Calculated properties

compound, space group, case, functional, result
Mg2Si, Fm-3m, +0.5% biaxial strain in the (110) plane, r2SCAN meta-GGA, strain energy per atom 0.463 meV atom⁻¹; average in-plane stress (tensile positive) 0.700 GPa
cubic Laves phase Pd2Ca, -, -, r2SCAN meta-GGA, formation energy per atom -0.72 eV per atom